First-principles data

Task: estimate the DFT (r2SCAN) result for Mn14FeGa [Amm2] (remark: doubtful).
Answer: net spin moment 1.78 Bohr magnetons per atom